First-principles data

Within r2SCAN+D3(BJ)-ATM, Mg5Pt20Zn13Sn2 in P1 (far pair) is found to have a DOS within ~0.4 eV of E_F of 0.213 states/eV per atom. Within r2SCAN+SOC, a substitutional Zr impurity at the Ta site (ZrTa) in tantalum tungsten molybdenum phosphide (TaWMoP3) in #146 (sublattice concentration 1/4) is found to have a DOS within ~0.4 eV of E_F of 0.436 states/eV per atom.